## BaScPd (space group P4/nmm)
DFT-r2SCAN results
ΔE_f: -0.5 eV atom⁻¹

## Ba4PbS5 (space group I4)
r2SCAN+rVV10 results
ΔE_f: -2.1 eV atom⁻¹

## SrLaBi (space group P4/nmm)
r2SCAN+rVV10 results
ΔE_f: -0.9 eV atom⁻¹

## Cs2Li2TiSe4 (space group C222)
r2SCAN+rVV10 results
ΔE_f: -1.5 eV atom⁻¹

## CsCaFe2Cl8 (space group C2/m)
r2SCAN+U+rVV10 results
ΔE_f: -1.7 eV atom⁻¹

## LaPd4Au (space group Cmmm)
DFT-r2SCAN results
ΔE_f: -0.6 eV atom⁻¹

## PtBrCl3 (space group Cc)
r2SCAN+rVV10 results
ΔE_f: -0.6 eV atom⁻¹

## Mg5PdIn4 (space group P4/mmm)
DFT-r2SCAN results
ΔE_f: -0.3 eV atom⁻¹

## Cs3AgMg2Br9 (space group P-3m1)
r2SCAN+rVV10 results
ΔE_f: -1.6 eV atom⁻¹

## Cs8Br3Cl4F (space group C2/m)
r2SCAN+rVV10 results
ΔE_f: -2.2 eV atom⁻¹

## Ti2MnRh2CuGa2 (space group P-4m2)
DFT-r2SCAN results
ΔE_f: -0.6 eV atom⁻¹

## EuMn2GeN (space group Cmcm)
DFT-r2SCAN results
ΔE_f: -0.7 eV atom⁻¹